Computed values

substrate-free Hf₀.₅Zr₀.₅O₂ film 6 cation layers thick, cut parallel to the (110) plane of the tetragonal P42/nmc crystal, bare slab with cations ordered in alternating Hf and Zr planes, Miller indices for a 3.6 × 3.6 × 5.2 Å cell / r2SCAN on r2SCAN+rVV10 geometries (remark: not checked against measurements; it may have no barrier to the lower form; only metastable) / specific surface energy (mean of both faces) 1.92 J/m^2 / E − E(bulk monoclinic P21/c) 637.9 meV per cation / absolute vacuum-level difference between the two surfaces 0.01 eV
free-standing (100) slab of polar orthorhombic (Pca21) HfO₂ with 6 cation layers, polar axis along c, clean surfaces / LDA on r2SCAN+rVV10 geometries (remark: not checked against measurements) / specific surface energy (mean of both faces) 1.91 J/m^2 / E − E(bulk monoclinic P21/c) 551.1 meV per cation / bulk energy of the parent phase with respect to monoclinic P21/c bulk 48.6 meV per cation / absolute vacuum-level difference between the two surfaces 0.00 eV
free-standing (011) slab of polar orthorhombic (Pca21) ZrO₂ with 8 cation layers, polar axis c, in-plane lattice relaxed, with areas as cut, with 1 × (OH⁻ added on the positive face and H⁺ added on the negative face) per 38 Å² cell / LDA on r2SCAN+rVV10 geometries (remark: not checked against measurements) / specific surface energy (mean of both faces, relative to the crystal and free H2O at 0 K) 1.13 J/m^2 / relative energy ΔE taking the bulk m-phase (P21/c) and isolated H₂O at 0 K as zero 375.0 meV per cation / bulk energy of the parent phase with respect to monoclinic P21/c bulk 40.1 meV per cation